slab model of the tetragonal ZrO2 (001) surface (P42/nmc, free-standing, 6 cation layers), Miller indices referred to a 3.6 × 3.6 × 5.2 Å cell, under -3% biaxial strain, clean surfaces by r²SCAN+rVV10 (remark: the same calculation in HSE06 missed its lab check; the k-mesh can miss a band edge) -> ionization energy (IE) from the bulk VBM to the mean vacuum level of the two faces 8.12 eV
gaseous Mo(cyclo[C(CHCH3)CHCHCHCHCH])(PhEt), PhEt: ethylbenzene by ωB97X-D3(BJ) -> total dipole moment 0.64 D
polar orthorhombic (Pca21) Hf0.5Zr0.5O2 with Mg on 3.12% of the cation sites and compensating vacancies on 1.56% of the O sites, 0% biaxial strain relative to the polar phase's (111) plane, lowest-energy orientation for this phase, one Zr16Hf15MgO63 SQS cell by r2SCAN (remark: not checked against measurements) -> pseudocubic short-axis length 5.057 angstrom, pseudocubic lattice parameter bpc, with apc ≤ bpc ≤ cpc 5.087 angstrom, maximum pseudocubic lattice parameter 5.259 angstrom
an O vacancy in amorphous In-Ga-Zn oxide (In:Ga:Zn = 1:1:4) by DD-PBE0 (remark: a learned potential made the glass; may be too deep; leaves out levels buried in the valence band; some of its traps are shallow in r2SCAN, and may ionise in a larger cell) -> σ(occupied KS defect level) over sites, q = 0 0.43 eV
N2* on Co/Si-terminated CoSi(100) with Si* preadsorbed at 15.4 nm⁻², cell cross-section 1.17 nm^2 by r²SCAN+rVV10//rev-vdW-DF2 (remark: the same calculation in rev-vdW-DF2 missed its lab check on clean surfaces; the slab's lower magnetic state isn't used) -> chemisorption or physisorption energy (negative if bound) -0.14 eV
gaseous NHF2, name: difluoroamine by binary-encounter-Bethe (BEB) theory on Hartree-Fock orbitals with an ωB97M-V threshold (remark: not checked against measurements) -> electron-impact total ionization cross section (TICS) at 15 eV 0.135 Å², electron-impact total ionization cross section (TICS) at 20 eV 0.475 Å², electron-impact total ionization cross section (TICS) at 30 eV 1.62 Å², electron-impact total ionization cross section (TICS) at 50 eV 3.03 Å², electron-impact total ionization cross section (TICS) at 70 eV 3.67 Å², electron-impact total ionization cross section (TICS) at 100 eV 4.00 Å²
perovskite SrTiO3 with 1 Ba for Sr in 8 formula units, stress-free, space group R3m, pseudocubic axes a ≤ b ≤ c, single domain at 0 K and fixed strain by r²SCAN+rVV10 with PBEsol's Born charges and ε∞ (remark: this method missed its lab check; functionals disagree over twofold along one direction; functionals disagree on how polar it is; the cell is polar, so this may be a frozen ferroelectric's response; omits the quantum motion that keeps real SrTiO3 non-polar) -> smallest principal static dielectric constant εs,min 181, intermediate principal static dielectric constant 406, maximum principal static relative permittivity 406
clean W(110), ZrCl4 adsorbed on a full inhibitor layer of butanethiol (bound by BuSH → C4H9* + S* + ½ H2; 2.7 per nm²), less one molecule per cell,, 1.48 nm² surface unit cell, gas-phase pressure of 10 Pa by transition-state theory on r²SCAN+rVV10 (remark: not checked against measurements; with estimated vibrations) -> lg θeq for molecular adsorption at 250 °C, with no reactions considered 0.0
hexagonal wurtzite ZnO, uniform switching path through layered-hexagonal, (0001) film, ε_biax = -2% by r²SCAN+rVV10 -> transition-state volume per cation 21.58 Å^3, saddle-point c/a ratio 1.578, calculated E_gap (at the transition state) 1.40 eV
isolated neutral Cl–V atom pair, lowest electronic state found, unrestricted calculation by scalar-relativistic LDA (remark: unlike r2SCAN's) -> twice the total spin projection (2S_z) at 1.6 Å 2
bulk SiGe (F-43m) in which 3.12% of the germanium sites are occupied by bismuth (impurity density 7.3×10²⁰ cm⁻³), ordered alloy, periodically repeated neutral dopants, lattice constants fixed at the undoped r2SCAN values, no SOC by TASK on r²SCAN geometries (remark: not checked against measurements) -> number of free electrons per dopant atom 1
non-crystalline InGaZnO4, O atom (neighbours Ga at 1.94 Å (which has 5 O), In at 2.28 Å (6 O), In at 2.33 Å (5 O), Zn at 2.34 Å (5 O), In at 2.43 Å (6 O)), sample 6, generated by quenching, no defect introduced by LAK ΔSCF on r²SCAN geometries (remark: not checked against measurements; a learned potential made the glass) -> O 1s binding energy relative to the average for oxygen in the defect-free film -0.15 eV